{"formula": "BaMgAg2Zn", "sg": "Imm2", "xc": "PET-MAD-S 1.6 (machine-learned potential)", "energy of formation [eV/atom]": -0.2}
{"formula": "TaNi₂Pb", "sg": "Fm-3m", "xc": "DFT-LDA", "energy of formation [eV/atom]": 0.1}
{"formula": "ordered In₀.₅Al₀.₅S", "sg": "I2₁2₁2₁", "xc": "PET-OMAD-S (machine-learned potential)", "energy of formation [eV/atom]": -0.7}
{"formula": "BaAuZn₃", "sg": "I4mm", "xc": "DFT (r2SCAN)", "energy of formation [eV/atom]": -0.4}
{"formula": "Hf₂Bi", "sg": "I4/mmm", "xc": "DFT (r2SCAN)", "energy of formation [eV/atom]": -0.1}
{"formula": "ordered BeZn₀.₅Cd₀.₅S₂", "sg": "Pc", "xc": "SevenNet-0 (machine-learned potential)", "energy of formation [eV/atom]": -0.9}
{"formula": "Mg₃WAs₃", "sg": "Cmcm", "xc": "r2SCAN+rVV10", "remark": "doubtful: it includes the strain energy of another functional's geometry", "energy of formation [eV/atom]": -0.1}
{"formula": "ZrIr2", "sg": "Cmmm", "xc": "vdW-DF-C09", "remark": "doubtful: it includes the strain energy of another functional's geometry", "energy of formation [eV/atom]": -0.8}
{"formula": "In3PO7", "sg": "R3m", "xc": "r2SCAN+rVV10", "energy of formation [eV/atom]": -2.0}
{"formula": "Zr4TiV3As4", "sg": "C2/m", "xc": "DFT (PBEsol)", "energy of formation [eV/atom]": -1.0}
{"formula": "CdBi₄Sb₄Se", "sg": "R3m", "xc": "hybrid DFT (HSE06)", "energy of formation [eV/atom]": -0.1}
{"formula": "BaPb2S3", "sg": "P-3m1", "xc": "DFT (r2SCAN)", "energy of formation [eV/atom]": -1.2}
{"formula": "K₂TeBr₄", "sg": "I4/mmm", "xc": "DFT (r2SCAN)", "energy of formation [eV/atom]": -1.4}
{"formula": "In₄PbS₃", "sg": "I4/mmm", "xc": "PET-MAD-S 1.6 (machine-learned potential)", "energy of formation [eV/atom]": -0.4}
{"formula": "BaVSbO₆", "sg": "P312", "xc": "r2SCAN+D3(BJ)", "energy of formation [eV/atom]": -2.4}
{"formula": "YTi₂N₃", "sg": "I4/mmm", "xc": "rev-vdW-DF2", "energy of formation [eV/atom]": -1.7}
{"formula": "ordered Mg₀.₂Cd₀.₈Te", "sg": "I-4m2", "xc": "DFT (PBEsol)", "energy of formation [eV/atom]": -0.5}
{"formula": "BaBi₂O₄", "sg": "Cmcm", "xc": "DFT (PBEsol)", "energy of formation [eV/atom]": -1.6}
{"formula": "ordered BaPdSi₁.₅Ge₁.₅", "sg": "C2", "xc": "PET-OMat-S (machine-learned potential)", "energy of formation [eV/atom]": -0.5}
{"formula": "MoP₂", "sg": "C2/m", "xc": "MACE-MPA-0 (machine-learned potential)", "energy of formation [eV/atom]": -0.5}
{"formula": "RbCdInBr₆", "sg": "P312", "xc": "r2SCAN+D3(BJ)-ATM", "energy of formation [eV/atom]": -1.4}
{"formula": "H₆O₂ICl", "sg": "R3m", "xc": "RPA@r2SCAN", "energy of formation [eV/atom]": -0.8}
{"formula": "Hf₃Nb₅Ru₄", "sg": "I4/mmm", "xc": "MACE-MPA-0 (machine-learned potential)", "energy of formation [eV/atom]": -0.3}
{"formula": "TiMnPb", "sg": "P6₃/mmc", "xc": "rev-vdW-DF2", "remark": "doubtful: it includes the strain energy of another functional's geometry", "energy of formation [eV/atom]": 0.2}
{"formula": "HfHgSe2", "sg": "R-3m", "xc": "hybrid DFT (HSE06)", "remark": "doubtful: it includes the strain energy of another functional's geometry", "energy of formation [eV/atom]": -1.1}
{"formula": "Mo2Ag2Cu", "sg": "I4mm", "xc": "r2SCAN+SOC", "energy of formation [eV/atom]": 0.4}
{"formula": "chalcopyrite MgSnP₂", "xc": "DFT (r2SCAN)", "energy of formation [eV/atom]": -0.4}
{"formula": "ordered CoGeS₀.₅Te₁.₅", "sg": "R3m", "xc": "DFT (PBEsol)", "energy of formation [eV/atom]": -0.1}
{"formula": "FeGa₂Al₆", "sg": "P-62m", "xc": "r2SCAN+rVV10", "remark": "doubtful: it includes the strain energy of another functional's geometry", "energy of formation [eV/atom]": -0.1}
{"formula": "Au₂GaSb", "sg": "R-3m", "xc": "DFT (r2SCAN)", "energy of formation [eV/atom]": -0.1}
{"formula": "V₃SnN", "sg": "Pm-3m", "xc": "DFT (PBEsol)", "energy of formation [eV/atom]": -0.6}
{"formula": "YNb₂B₆", "sg": "P6/mmm", "xc": "DFT (r2SCAN)", "energy of formation [eV/atom]": -0.7}